Simulation summary

Pb2Hg2STe3 (P3m1) (on the lattice of Cd2Hg2STe3) was studied in TPSSh, where its theoretical energy band gap equals 0.41 eV.

Within r2SCANh, NaAlSiO<sub>4</sub> (I-4, #82) (I-4 order with 100% unlike pairs) is found to have a theoretical energy band gap of 6.47 eV.

Within GLLB-SC, Sn<sub>2</sub>Mg<sub>2</sub>SSe<sub>3</sub> (P3m1, #156) (on the lattice of Pb2Mg2SSe3) is found to have a theoretical energy band gap of 1.81 eV.

MgPbS<sub>2</sub> (Pmc2<sub>1</sub>, #26) was studied in HSE06, where its theoretical energy band gap equals 2.72 eV.